{"compound": "BCl2/Rh(111)", "method": "rev-vdW-DF2", "net Bader charge of the adsorbate [e]": -0.05, "work function change upon adsorption at one adsorbate per 1.01 nm² [eV]": -0.09, "highest harmonic wavenumber of the adsorbate [1/cm]": 637}
{"compound": "V3B4", "space_group": "Immm, No. 71", "method": "r2SCAN", "remark": "not checked against measurements", "total Fermi surface area, summed over both spins [Å⁻²]": 32.6, "v_F (Fermi-surface average) [×10⁵ m/s]": 4.72, "density of states at the Fermi level [states/(eV atom)]": 0.382}